Computed values

Zr8NS2 [C2/m] / r2SCAN / first-neighbor distance r(Zr–N) 2.28 angstrom / first-neighbor distance r(Zr–S) 2.63 angstrom
VRhAu [Cmcm] / r2SCAN / average V Bader charge 0.99 e / average Rh Bader charge -0.71 e / average Au Bader charge -0.27 e
Nb-Cu-Zn-In compound NbCuZnIn [Pmmm] / r2SCAN / imaginary part of the dielectric constant due to interband transitions at 3 eV 15 / imaginary part of the dielectric constant due to interband transitions at 5 eV 12
La6RhGe2S14 [P1] / r2SCAN / local magnetic moment on Rh 0.65 μB
ordered Ba0.5Sr0.5PtAs [P-3m1] / r2SCAN+rVV10 / computed E_g^SOC 0.00 eV
Y-Ru-Ga compound Y3Ru3Ga8 [Immm] / r2SCAN / optical reflectivity R at 450 nm 47 % / optical reflectivity R at 550 nm 48 % / optical reflectivity R at 633 nm 52 % / optical reflectivity R at 650 nm 53 %
La-Cu-Zn-Al compound La2Cu3ZnAl4 [P-4m2] / r2SCAN / mean imaginary dielectric constant ε₂ due to interband transitions at wavelengths of 800 to 2500 nm 31
C13H12N2O [P-1] / r2SCAN+rVV10 / K/G 2.29 / longitudinal sound velocity v_L 3.89 km s⁻¹ / v_t 2.05 km s⁻¹ / average acoustic velocity 2.29 km s⁻¹ / Debye temperature θ_D 329 K / glass limit of κ_lat 1.0 W/m·K